DFT results

Task: estimate the r²SCAN result for AgZnIn in P4/nmm.
Answer: nearest-neighbour spacing d(Zn–Zn) 2.66 Å, distance between the nearest silver and zinc atoms 2.71 Å and distance between the nearest silver and indium atoms 2.89 Å

Q: What does r²SCAN give for SrZn2Al in Cmcm?
A: The imaginary part of the interband dielectric function at 3 eV is 13 and the imaginary part of the interband dielectric function at 5 eV is 3.7.